Calculations on the reaction O-H* + BCl3 + MeNH2 → O-BCl2* + MeNH2·HCl (first ligand exchange) on α-cristobalite SiO₂(101) at a hydroxyl coverage of 4.9 nm⁻² (one OH per silanol Si) (slab area 1.63 nm² per cell) with HSE06-D3(BJ)//r²SCAN+rVV10 yield a calculated thin-slab band gap with surface states for the starting surface of 7.75 eV, an energy of the slab's highest occupied state with respect to vacuum prior to reaction of -9.19 eV, a slab LUMO energy relative to vacuum before the reaction step of -1.44 eV, a calculated HOMO–LUMO gap of the thin slab after reaction (including surface states, any gaseous by-product removed) of 7.44 eV, a vacuum-aligned highest occupied eigenvalue of the slab in the final state without any gas-phase product of -9.01 eV and an E_LUMO − E_vac of the slab after reaction, with any gaseous byproduct removed of -1.57 eV.
Calculations on the reaction N-H* + Al(NMe2)3 → N-Al(NMe2)2* + HNMe2 (first ligand exchange) on β-Si₃N₄(0001) (NH₂: 6.0/nm², NH: 6.0/nm²) (slab area 1.50 nm² per cell) with HSE06-D3(BJ)//r²SCAN+rVV10 yield a calculated thin-slab band gap with surface states for the starting surface of 4.14 eV, an energy of the slab's highest occupied state with respect to vacuum prior to reaction of -4.86 eV, a slab LUMO energy relative to vacuum before the reaction step of -0.72 eV, a calculated E_LUMO − E_HOMO of the thin slab in the TS configuration (surface states counted) of 4.14 eV, a calculated HOMO–LUMO gap of the thin slab after reaction (including surface states, any gaseous by-product removed) of 4.22 eV and a vacuum-aligned highest occupied eigenvalue of the slab in the final state without any gas-phase product of -5.02 eV.